TiPtS4 (#10); GLLB-SC; hole conductivity effective mass (directional harmonic mean) 0.494 m_e
Ca3AsPO8 (#160), +1% strain applied along the [11-20] axis; PBEsol (remark: doubtful); hole conductivity effective mass (directional harmonic mean) 2.644 m_e
Li2CdZnP2 (R3m), -4.5% uniaxial strain along [1-100]; PBE; hole conductivity effective mass (directional harmonic mean) 0.244 m_e; strain energy E_s 12.14 meV per atom; σ (uniaxial, tension positive) -4.925 GPa
NaLaHfSnO6 (#82), uniaxial [110] strain of +1.6%, laterally clamped; MS2 (remark: doubtful); hole conductivity effective mass (directional harmonic mean) 1.795 m_e
ordered AlTe0.25Se0.25S0.5 (#156), at p = 3 GPa; rVV10; hole conductivity effective mass (directional harmonic mean) 0.310 m_e
Al3AsSb2 (#119); PBEsol; hole conductivity effective mass (directional harmonic mean) 0.181 m_e; G_H 31.34 GPa; E_Hill 79.85 GPa; C11 107.1 GPa; C12 25.67 GPa
ordered Cd0.75Zn0.25Te (#8); r²SCAN; hole conductivity effective mass (directional harmonic mean) 0.258 m_e
cubic PbZrO3 (#221); PBEsol (remark: doubtful); hole conductivity effective mass (directional harmonic mean) 1.587 m_e
LaScB2O6 (R-3); LDA; hole conductivity effective mass (directional harmonic mean) 1.810 m_e
MgCdZn2O4 (Pmm2), -2% biaxial strain in the (100) plane; r²SCAN (remark: doubtful); hole conductivity effective mass (directional harmonic mean) 0.748 m_e
Cd3AlGaSnO8 (#8), biaxially strained by +2% in the (010) plane; SCAN (remark: doubtful); hole conductivity effective mass (directional harmonic mean) 2.456 m_e
beta-SnS (#63), +2.4% strain applied along the [001] axis; revPBE; hole conductivity effective mass (directional harmonic mean) 0.138 m_e; vs measured: unstrained SnS (orthorhombic, Pnma): hole mass 0.95 m_e (density-of-states)
ordered Hf0.5Ti0.5NCl (#25); PBE+D3(BJ) (remark: doubtful); hole conductivity effective mass (directional harmonic mean) 0.412 m_e
ScNbO4 (P-4m2), at 12 GPa; mBJ; hole conductivity effective mass (directional harmonic mean) 1.242 m_e
Li3BiO4 (Pmn21); LDA; hole conductivity effective mass (directional harmonic mean) 1.039 m_e
Si3GeN4SeO (#1), biaxially strained by +0.75% in the (100) plane; PBE+D3(BJ) (remark: doubtful); hole conductivity effective mass (directional harmonic mean) 3.068 m_e